Compound  Space group  Case  Theory  Calculated electronic band gap [eV]
PbZnSSe  P6$_{3}$mc  on the lattice of HgZnSSe  WC  0.53